Calculated properties

## GaF₃(011̄2), fivefold site, reaction Ga* + 3 F* + 3 Zn(C2H5)2(g) → Ga vacancy + Ga(C2H5)3(g) + 3 ZnF(C2H5)(g) at a top Ga atom (originally bonded to 5 F), 2.01 nm² slab cell
ωB97M-V//r2SCAN+rVV10 results
remark: r2SCAN+rVV10 missed its lab check on which materials etch
overall reaction energy per atom removed: 3.76 eV

## amorphous ZrF4, reaction Zr* + 4 F* + 2 SiI4(g) → Zr vacancy + ZrF2I2(g) + 2 SiFI3(g) at a top Zr atom (originally bonded to 6 F), 1.39 nm² cell
ωB97M-V//r2SCAN+rVV10 results
remark: r2SCAN+rVV10 missed its lab check on which materials etch; one site of one small amorphous model
overall reaction energy per atom removed: 2.54 eV

## bulk Y2O3 in Ia-3, etch reaction 1/2 Y2O3(s) + 3 CH3SH(g) → Y(SCH3)3(g) + 1.5 H2O(g)
rev-vdW-DF2//r2SCAN+rVV10 results
remark: only r2SCAN+rVV10 has a lab check's verdict
overall reaction energy per atom removed: 3.69 eV

## HfF₄(100) surface, reaction Hf* + 4 F* + 2 NH3(g) → Hf vacancy + HfF2(NH2)2(g) + 2 HF(g) at a top Hf atom (originally bonded to 6 F), 1.52 nm² slab cell
RPBE//r2SCAN+rVV10 results
remark: r2SCAN+rVV10 missed its lab check on which materials etch
overall reaction energy per atom removed: 3.21 eV

## fluorinated α-Al₂O₃ (0001) surface with an F coverage of 10.2 nm⁻², reaction Al* + 3 F* + DME(g) → Al vacancy + AlF3(DME)(g) (DME = 1,2-dimethoxyethane) at a top Al atom (originally bonded to 3 F and 3 O), rebuilt surface geometry, in-plane cell area 1.37 nm²
ωB97M-V//r2SCAN+rVV10 results
remark: not checked against measurements; the surface has many rebuilt forms, and lower ones may exist
overall reaction energy per atom removed: 2.94 eV

## crystalline SrF₂ in Fm-3m, etch reaction SrF2(s) + 2 PMe3(g) → SrF2(PMe3)2(g)
rev-vdW-DF2//r2SCAN+rVV10 results
remark: only r2SCAN+rVV10 has a lab check's verdict
overall reaction energy per atom removed: 2.84 eV

## crystalline BaF₂ in Fm-3m, etch reaction BaF2(s) + C2H6(g) → BaF(C2H5)(g) + HF(g)
HSE06-D3(BJ)//r2SCAN+rVV10 results
remark: only r2SCAN+rVV10 has a lab check's verdict
overall reaction energy per atom removed: 6.86 eV

## crystalline MgF₂ in P42/mnm, etch reaction MgF2(s) + H(Me2amd)(g) → MgF(Me2amd)(g) + HF(g) (Me2amd = N,N'-dimethylacetamidinate)
ωB97M-V//r2SCAN+rVV10 results
remark: only r2SCAN+rVV10 has a lab check's verdict
overall reaction energy per atom removed: 4.13 eV

## crystalline LaCl₃ in P63/m, etch reaction LaCl3(s) + 2 CF3COOH(g) → LaCl(CF3COO)2(g) + 2 HCl(g)
RPBE//r2SCAN+rVV10 results
remark: only r2SCAN+rVV10 has a lab check's verdict
overall reaction energy per atom removed: 1.28 eV

## SnF₄(001) surface, reaction Sn* + 4 F* + CH3CN(g) → Sn vacancy + SnF4(CH3CN)(g) at a top Sn atom (originally bonded to 6 F), 1.65 nm² slab cell
r2SCAN+rVV10 results
remark: not checked against measurements
overall reaction energy per atom removed: 3.69 eV

## crystalline NiF₂ in P42/mnm, etch reaction NiF2(s) + 2 HNMe2(g) → Ni(NMe2)2(g) + 2 HF(g)
rev-vdW-DF2//r2SCAN+rVV10 results
remark: only r2SCAN+rVV10 has a lab check's verdict; its electronic state is in doubt
overall reaction energy per atom removed: 2.35 eV

## crystalline AlF₃ in R-3c, etch reaction AlF3(s) + iPrOH(g) → AlF2(OiPr)(g) + HF(g)
rev-vdW-DF2//r2SCAN+rVV10 results
remark: only r2SCAN+rVV10 has a lab check's verdict
overall reaction energy per atom removed: 3.28 eV

## adatom-bearing Ni(111), reaction Ni* + CH3COOH(g) → Ni(CH3COO)(g) + 0.5 H2(g) at the added Ni atom (originally bonded to 3 Ni), 1.30 nm² slab cell
RPBE//r2SCAN+rVV10 results
remark: not checked against measurements
overall reaction energy per atom removed: 1.86 eV

## surface-fluorinated rutile-type SnO₂(110) with an areal F density of 9.3 nm⁻², reaction Sn* + 4 F* + 4 Htfac(g) → Sn vacancy + Sn(tfac)4(g) + 4 HF(g) (tfac = trifluoroacetylacetonate) at a top Sn atom (originally bonded to 5 O and 1 F), 1.29 nm² slab cell
r2SCAN+rVV10 results
remark: this method missed its lab check on which materials etch; sensitive to the slab's thickness; the last uptake includes an O atom's return to its site
overall reaction energy per atom removed: 5.81 eV

## ZrO₂(1̄11) (monoclinic, fluorinated surface, 18.0 F/nm²), reaction Zr* + 4 F* + 4 Zn(C2H5)2(g) → Zr vacancy + Zr(C2H5)4(g) + 4 ZnF(C2H5)(g) at a top Zr atom (originally bonded to 6 F; already out on the surface, 6.4 Å from its lattice site), rebuilt surface geometry, in-plane cell area 1.33 nm²
ωB97M-V//r2SCAN+rVV10 results
remark: r2SCAN+rVV10 missed its lab check on which materials etch; the surface has many rebuilt forms, and lower ones may exist; the surface is metastable, as it has a lower form
overall reaction energy per atom removed: 7.68 eV

## ScF₃ (100) facet at its site of sixfold coordination, reaction Sc* + 3 F* + SiI4(g) → Sc vacancy + ScF2I(g) + SiFI3(g) at a top Sc atom (originally bonded to 6 F), 1.62 nm² slab cell
rev-vdW-DF2//r2SCAN+rVV10 results
remark: r2SCAN+rVV10 missed its lab check on which materials etch; includes a rearrangement of the surface; the vacancy's form may be peculiar to r2SCAN+rVV10
overall reaction energy per atom removed: 4.09 eV